The O-Ca pair (ON–CaAl) in AlN (charge +1, spin 1/2, about C1 symmetry, nucleus: N with 4 Al at 1.86 to 1.90 Å, 2.8 Å from the atom with the most spin) was studied in HSE, where its smallest-magnitude principal value of the ¹⁴N hyperfine tensor equals 0.48 MHz, its ¹⁴N principal hyperfine coupling constant (middle by magnitude) equals 0.50 MHz, its principal ¹⁴N hyperfine coupling constant of largest magnitude equals 11.0 MHz and its core spin-polarisation contribution to the ¹⁴N Fermi contact term equals -3.34 MHz.
Within HSE06 on r²SCAN geometries, a Ga atom (with a share of the trapped electrons; neighbours O at 1.93, 1.97, 2.05 and 2.09 Å; nearest metal Ga at 2.54 Å; 1.73 Å from the defect) at an O vacancy (charge 0; the missing O was bonded to 2 Ga; nearest metals Ga at 1.7 Å, Ga at 1.7 Å, Zn at 2.7 Å, Ga at 2.9 Å and Zn at 3.1 Å) in amorphous In-Ga-Zn oxide (In:Ga:Zn = 1:4:1) (remark: such values missed their lab check; a learned potential made the glass) is found to have a nuclear quadrupole coupling constant C_Q of ⁷¹Ga of -20.0 MHz and a quadrupole asymmetry parameter η of 0.14.